At the HSE level, AlLu3O [#221] shows a computed bandgap energy of 0.00 eV.
According to r²SCAN-L, FeZr6Sb2 [#189] has a mean density of states in a window of roughly ±0.2 eV centred on EF of 1.026 states/eV per atom.